compound & case & theory & vacuum work function [eV] \\
\hline
Hf4Sb2AsP & (11-20) film, about 8 Å thick, with Bi for the outermost P & PBEsol & 4.2 \\